Simulation summary

DFT (LDA) predicts that CdZnSeTe (space group R3m) (same cell size and shape as HgZnSeTe) has a calculated bandgap energy of 0.0 eV.
GLLB-SC predicts that zinc telluride (space group F-43m) (+3% [111] uniaxial strain, lateral dimensions fixed) has a calculated bandgap energy of 1.8 eV. Measurements on unstrained ZnTe (F-43m) find a band gap of 2.26 eV (298 K).